Computed values

HISS predicts that the (0 1 0) surface plane of magnesium zinc silicide Mg₂ZnSi (space group Amm2) (slab thickness = 5.8 Å) has a computed bandgap of 0.0 eV.
r²SCAN+SOC predicts that intermetallic AgCu₉ (space group Cmmm) has a computed bandgap of 0.0 eV.